DFT results

| Formula | Symmetry | System | Method | Energy relative to the Cm order with 33% unlike pairs [meV/atom] |
|---|---|---|---|---|
| SiSbTe3 | Cm | - | RPA@r²SCAN | -0.025 |
| In₃NAsSb | Cm, monoclinic | ordered Cm structure with 56% unlike-atom pairs | DFT-PBEsol | -49.34 |